Computed values

We ran HSE on Mg2Zn3SSe4 [Imm2, orthorhombic] and found that its lattice constant a is 4.050 Å, its lattice constant b is 4.061 Å, its lattice constant c is 28.80 Å, its density is 4.155 g/cm³, its mean distance to the nearest neighbour is 2.472 Å and its shortest distance between two atoms is 2.395 Å.
When Zn_{Al} (site 2 of 2) in Sc3Ga3Al2N8 [Cmm2, orthorhombic] (1 in 4) is calculated with r²SCAN, the lattice constant a is 6.514 Å, the lattice constant b is 6.523 Å, the lattice constant c is 9.281 Å, the mean distance from the doped site to its 4 nearest neighbours is 2.042 Å and the change in volume per atom is 0.865 %.
When ordered Mg0.5Hg0.5O [C2/c, monoclinic] is calculated with HSE, the lattice constant a is 12.45 Å, the lattice constant b is 3.154 Å, the lattice constant c is 5.747 Å, the density is 8.134 g/cm³, the mean distance to the nearest neighbour is 2.016 Å and the β of the conventional cell is 111.6 °.
When NbCo4Ni [F-43m, cubic] is calculated with r²SCAN, the lattice constant a is 6.603 Å.
We ran r²SCAN on Ga substituting for Zn (site 3 of 3) in MgZn3O4 [Cc] (1 in 12) and found that its lattice constant a is 6.500 Å, its lattice constant b is 11.24 Å, its lattice constant c is 6.137 Å, its mean distance from the doped site to its 4 nearest neighbours is 1.880 Å and its change in volume per atom is 0.828 %.
When Zn_{Mg} in MgHfIr2 [P4/mmm, tetragonal] (1 in 8) is calculated with r²SCAN, the lattice constant a is 3.217 Å, the lattice constant c is 6.183 Å, the mean distance from the doped site to its 14 nearest neighbours is 2.914 Å and the change in volume per atom is -0.579 %.
We ran HSE on NaLiZnO2 [C2/m, monoclinic] and found that its lattice constant a is 10.75 Å, its lattice constant b is 3.265 Å, its lattice constant c is 6.711 Å, its density is 3.651 g/cm³, its mean distance to the nearest neighbour is 1.984 Å and its β of the conventional cell is 100.6 °.
When Fe3Co4Si [I4/mmm, tetragonal] is calculated with r²SCAN, the lattice constant a is 3.994 Å and the lattice constant c is 11.27 Å.